Calculated properties

Crystal  Symmetry  Theory  ΔHf [eV/atom]
Rb3Ce2PaS6  C2/m  r2SCAN+rVV10  -1.98
P₄Ta₅  I4/m, tetragonal  r2SCAN  -0.80
FrI₃V  P6₃/mmc, hexagonal  r2SCAN+U+rVV10  -1.20
AgBaCl₅Rb₂  Cmc2₁, orthorhombic  r2SCAN+rVV10  -2.13
Cs₃S₆TbY₂  C2/m, monoclinic  r2SCAN+rVV10  -2.18
Cs3Mg2CdF9  P-3m1  r2SCAN  -3.23
SrFe2Si2  I4/mmm  r2SCAN  -0.25
Ca₂Pt₉Y  R-3m, rhombohedral  r2SCAN  -0.88
C₆H₁₀N₂O₄  Ibam, orthorhombic  r2SCAN+rVV10  -0.52
C₁₆H₂₆B₂N₂O₈  P1, triclinic  r2SCAN+rVV10  -0.52
Sr4AuSb2  R-3m  r2SCAN+rVV10  -1.04
Sc5Mg2Pd2Au  P4/mbm  r2SCAN  -0.56
AlGeLi₄Pt₂  P-4m2, tetragonal  r2SCAN  -0.69
CoNbRbSe₃  P2₁/m, monoclinic  r2SCAN  -0.95
Cs₃F₆Sb  R3, rhombohedral  r2SCAN  -2.79
Fe₄Pd₄Rh  I4/mmm, tetragonal  r2SCAN  -0.09
C₆H₄ClIO₂S  P2₁/c, monoclinic  r2SCAN+rVV10  -0.19
S₆SbTi₂  C2/m, monoclinic  r2SCAN+rVV10  -1.06
Ce3NbO7  Cmcm  r2SCAN+U  -3.67
VNi6Pt2  C2/m  r2SCAN  -0.19
CoNiSb₆  C2/m, monoclinic  r2SCAN  -0.13
CoIr  Pnma, orthorhombic  r2SCAN  0.05
NbPdTa  P4/nmm, tetragonal  r2SCAN  -0.27
Cu₂Ti  I4/mmm, tetragonal  r2SCAN  -0.12
Cs2KRuF6  Fm-3m  r2SCAN  -2.66
Pt₄U₃  R-3, rhombohedral  r2SCAN  -0.88
CuLiNp₂O₂Te₂  P-4m2, tetragonal  r2SCAN  -2.06
Cs₂F₆GaTl  Fm-3m, cubic  r2SCAN  -2.84
BaLa₂N₄Nb  Cmcm, orthorhombic  r2SCAN  -1.32
As₄Rh₆Y  P-6m2, hexagonal  r2SCAN  -0.75
BaIn₃Zn  I4mm, tetragonal  r2SCAN  -0.48
Ag₂Cl₆Na₃  R-3m, rhombohedral  r2SCAN+rVV10  -1.42